r²SCAN gives Ga2Ru2LaH (P4/mmm) an atomic volume of 15.7 A^3/atom.
r²SCAN, for the best-conducting or the mean polarisation gives IrO2 (P-3m1) a ħω_p of the lowest plasmon (most conductive polarisation or polarisation average) of 2.12 eV.
PBEsol, Reuss's bound at 300 K gives GaCd4Pd3 (I4/mcm) a PBEsol Reuss bulk modulus K_R at room temperature of 101.2 GPa.
HSE gives Zr(BO3)F (Pmma) an atomic volume of 13.6 A^3/atom.
r²SCAN+rVV10 gives AuKBr2 (I4/mcm) a ρ_calc of 5.34 g/cm3, an energy above the lowest-energy combination of other phases of 62 meV per atom and a cohesive energy E_c of 2.94 eV/atom.
HSE predicts that Al7ScMg5Si5N18 (P1) has a calculated direct gap E_g^dir of 4.74 eV.
r²SCAN gives CoGdLiH6 (F-43m) a net magnetic moment μ of 0.00 Bohr magnetons per atom.
r²SCAN, averaged at 300 K gives SnSe (Pmn21) an average hole effective mass of 0.64 m_0. As measured, SnSe (orthorhombic, distorted NaCl, Pnma) has a hole mass of 0.15 m_e.
r²SCAN, from the optical spectrum gives NbSe3 (P21/m) a free-carrier plasma frequency ω_p of 4.58 eV.
r²SCAN predicts that BaNa2H3Br (I4mm) has a net magnetic moment μ of 0.00 Bohr magnetons per atom.
r²SCAN, for the best-conducting or the mean polarisation gives Ba3N4 (C2) (wavelength: 633, thickness: 10) a ħω_p of the lowest plasmon (most conductive polarisation or polarisation average) of 3.18 eV.
r²SCAN+rVV10 predicts that NbHgTe2 (P-6m2) has a ρ_calc of 7.98 g/cm3, an energy above the lowest-energy combination of other phases of 42 meV per atom, a cohesive energy E_c of 3.50 eV/atom and a N(E_F) of 0.28 per eV per atom.